* orthorhombic AuEu [Cmcm, #63]: PET-OMat-S (machine-learned potential) (remark: without LO-TO splitting) highest Γ-point phonon frequency 102 cm⁻¹
* MnZnF4 [C2/c]: PET-OMat-S (machine-learned potential) (remark: without LO-TO splitting) highest Γ-point phonon frequency 468 cm⁻¹